Simulation summary

compound & case & theory & remark & result \\
\hline
bare monoclinic HfO2(-111) & ordered monolayer of the carboxylic acid C13H26O2 (R-COOH → RCOO* + H*, R = dodecyl, H* on a surface anion), 4.58 molecules per nm², 2 per cell & rev-vdW-DF2 & this kind of calculation missed its lab check; such changes were mostly too negative & surface-dipole contribution to the work function change on coating (vacuum-level step, no band bending) -1.53 eV \\
bare Cu(100) & ordered monolayer of the phosphonic acid C10H6F17O3P (R-PO(OH)2 → RPO3H* + ½ H2, R = 1H,1H,2H,2H-perfluorodecyl), 3.16 molecules per nm², 1 per cell & rev-vdW-DF2 & this kind of calculation missed its lab check; such changes were mostly too negative & Φ$_{coated}$ − Φ$_{uncoated}$ 0.26 eV \\